First-principles data

At the r2SCAN (Freysoldt) level, F (CN = 3) neighboring Si in a polar HfO$_{2}$ host with Δμ(O) set to −3.7 eV (remark: Fermi level 2 eV below the conduction edge) shows a formation energy of 1.18 eV.